Simulation summary

HSE06 hybrid DFT predicts that hexagonal Al6CaMg2O12 in P-6 has an electronic contribution to the dielectric constant of 3.14, a minimum optical phonon frequency at q = 0 of 92 1/cm and a highest Γ-point phonon frequency including LO–TO splitting of 842 1/cm.